| Crystal | Method | Atomic volume [Å³/atom] |
|---|---|---|
| CuAu-type NaBi | r2SCAN | 28 |